Simulation summary

Crystal; Space group; Functional; Volume [Å³/atom]
Hf2S; P-3m1; r2SCAN-L; 19